{"compound": "RuTa5", "space_group": "C2/m", "method": "DFT (r2SCAN)", "density of states within about 0.2 eV of the Fermi level [states/eV per atom]": 0.671}
{"compound": "Ga2Cu4ZrSc", "space_group": "P-6m2", "method": "DFT (LDA)", "density of states within about 0.2 eV of the Fermi level [states/eV per atom]": 0.453}
{"compound": "In2Au2MgCa", "space_group": "P-3m1", "system": "lattice fixed to that of SrMgAu2In2", "method": "OFR2", "density of states within about 0.2 eV of the Fermi level [states/eV per atom]": 0.371}
{"compound": "GaNiTi", "space_group": "P-62m", "system": "+1% (10-10) biaxial strain, out-of-plane dimension fixed", "method": "DFT-PBEsol", "density of states within about 0.2 eV of the Fermi level [states/eV per atom]": 0.667, "energy relative to the unstrained cell [meV/atom]": 3.092, "mean in-plane stress, positive in tension [GPa]": 3.502}